We ran transition-state theory on r2SCAN+rVV10 on the reaction NH3(g) → NH2* + H* (dissociative adsorption) at the two atoms of one dimer (bare Si and bare Si) on H/Si(001)-(2×1), H-covered everywhere but the reaction site (2.36 nm² slab cell) (remark: this method missed its lab check on barriers) and found that its log10 of the rate constant of crossing the barrier in s⁻¹ (from the adsorbed state, 400 °C) is 8.1, its log10 of the rate constant of crossing the barrier in s⁻¹ (from the adsorbed state, 600 °C) is 9.2, its log10 of the rate constant of crossing the barrier in s⁻¹ (from the adsorbed state, 800 °C) is 9.9 and its log10 of the rate constant of crossing the barrier in s⁻¹ (from the adsorbed state, 1000 °C) is 10.4.
When the etch step (*O)2SiF2 + HF(g) + H2O(g) → (*O)SiF3 + *OH + H2O(g) (HF breaking the Si-O back bond, with H2O as the proton's relay; once the site has reacted with 1 HF) on amorphous SiO2 surface bearing 4.1 OH per square nanometre (1.45 nm² cell, Si site starting with 1.57 and 1.57 Å bonds to F and 1.61 and 1.61 Å bonds to O) is calculated with transition-state theory on RPBE//r2SCAN+rVV10 (remark: r2SCAN+rVV10 missed its lab check on barriers; one patch of a glass that a learned potential made; one site of one small amorphous model; the surface is metastable, as it has a lower form), the log10 of the rate constant of crossing the barrier in s⁻¹ (from the adsorbed state, 25 °C) is -5.9, the log10 of the rate constant of crossing the barrier in s⁻¹ (from the adsorbed state, 250 °C) is 1.4 and the log10 of the rate constant of crossing the barrier in s⁻¹ (from the adsorbed state, 600 °C) is 5.4.